Computed values

| Compound | Symmetry | Case | Theory | Remark | Result |
|---|---|---|---|---|---|
| TiNbGe | P-62m | - | r2SCAN | doubtful | ρph(300 K) in the ab plane 107.8 μΩ cm; phonon resistivity ρph parallel to c at T = 300 K 184.4 μΩ cm; electron-phonon mass enhancement parameter λ 0.483; average distance an electron travels between collisions at 300 K 2.437 nm |
| La2AsTe | P4/mmm | - | r2SCAN | - | ρph(300 K) in the ab plane 22.61 μΩ cm; phonon resistivity ρph parallel to c at T = 300 K 24.53 μΩ cm; electron-phonon mass enhancement parameter λ 0.257; average distance an electron travels between collisions at 300 K 9.560 nm |
| ZnV3 | P4/mmm | on the lattice of V3Al | r2SCAN | - | ρph(300 K) in the ab plane 39.94 μΩ cm; phonon resistivity ρph parallel to c at T = 300 K 63.74 μΩ cm; electron-phonon mass enhancement parameter λ 0.728; average distance an electron travels between collisions at 300 K 2.194 nm |
| YZrB4 | P6/mmm | - | r2SCAN | - | ρph(300 K) in the ab plane 8.407 μΩ cm; electron-phonon mass enhancement parameter λ 0.280; average distance an electron travels between collisions at 300 K 15.51 nm |
| MoNi2Ga | P4/mmm | on the lattice of MoNi2Al | r2SCAN | - | ρph(300 K) in the ab plane 18.29 μΩ cm; phonon resistivity ρph parallel to c at T = 300 K 21.89 μΩ cm; electron-phonon mass enhancement parameter λ 0.556; average distance an electron travels between collisions at 300 K 4.842 nm |
| HfSc2Zn | P4/mmm | on the lattice of MgSc2Hf | r2SCAN | - | ρph(300 K) in the ab plane 67.83 μΩ cm; phonon resistivity ρph parallel to c at T = 300 K 139.0 μΩ cm; electron-phonon mass enhancement parameter λ 0.635; average distance an electron travels between collisions at 300 K 2.271 nm |
| AlPtW | P4/nmm | - | PBEsol | - | ρph(300 K) in the ab plane 10.52 μΩ cm; phonon resistivity ρph parallel to c at T = 300 K 31.01 μΩ cm; electron-phonon mass enhancement parameter λ 0.403; average distance an electron travels between collisions at 300 K 11.36 nm |
| Pt3Ru3W2 | P-6m2 | - | r2SCAN | - | ρph(300 K) in the ab plane 27.69 μΩ cm; phonon resistivity ρph parallel to c at T = 300 K 22.39 μΩ cm; electron-phonon mass enhancement parameter λ 0.379; average distance an electron travels between collisions at 300 K 6.118 nm |
| WVHf | P3m1 | - | r2SCAN | - | ρph(300 K) in the ab plane 53.38 μΩ cm; phonon resistivity ρph parallel to c at T = 300 K 27.38 μΩ cm; electron-phonon mass enhancement parameter λ 0.855; average distance an electron travels between collisions at 300 K 2.893 nm |
| LuTiSn | P4/nmm | - | r2SCAN | - | ρph(300 K) in the ab plane 38.49 μΩ cm; phonon resistivity ρph parallel to c at T = 300 K 74.64 μΩ cm; electron-phonon mass enhancement parameter λ 0.239; average distance an electron travels between collisions at 300 K 5.505 nm |
| Zn2RhV5 | P-4m2 | - | PBEsol | doubtful | ρph(300 K) in the ab plane 97.36 μΩ cm; phonon resistivity ρph parallel to c at T = 300 K 152.6 μΩ cm; electron-phonon mass enhancement parameter λ 0.828; average distance an electron travels between collisions at 300 K 1.171 nm |
| AgCu2W | P4/mmm | on the lattice of WPd2Ag | r2SCAN | - | ρph(300 K) in the ab plane 15.59 μΩ cm; phonon resistivity ρph parallel to c at T = 300 K 28.83 μΩ cm; electron-phonon mass enhancement parameter λ 0.422; average distance an electron travels between collisions at 300 K 7.524 nm |